Within r²SCAN, Ag3Au4Pt in Immm is found to have an average Bader charge of Pt of -0.24 e, an average Bader charge of Ag of 0.20 e and an average Bader charge of Au of -0.09 e.

Cu2PtZn6 in P-3m1 was studied in r²SCAN, where its average Bader charge of Pt equals -1.04 e, its average Bader charge of Cu equals -0.05 e and its average Bader charge of Zn equals 0.19 e.

Within r²SCAN, Ta2Au in P42/mnm is found to have an average Bader charge of Ta of 0.74 e and an average Bader charge of Au of -1.47 e.

FeZn15 in P-6m2 was studied in r²SCAN, where its average Bader charge of Fe equals 0.11 e and its average Bader charge of Zn equals -0.01 e.

Cu3Sc4Te8 in Imm2 was studied in r2SCAN+rVV10, where its average Bader charge of Cu equals 0.21 e, its average Bader charge of Sc equals 1.66 e and its average Bader charge of Te equals -0.91 e.

FrCoS2 in Immm was studied in r2SCAN+rVV10, where its average Bader charge of Fr equals 0.84 e, its average Bader charge of Co equals 0.84 e and its average Bader charge of S equals -0.84 e.

Within r²SCAN, Ni3Pt in Pnma is found to have an average Bader charge of Ni of 0.20 e and an average Bader charge of Pt of -0.59 e.

Bi2Pd15Sr2 in R-3m was studied in r²SCAN, where its average Bader charge of Sr equals 1.43 e, its average Bader charge of Pd equals -0.27 e and its average Bader charge of Bi equals 0.57 e.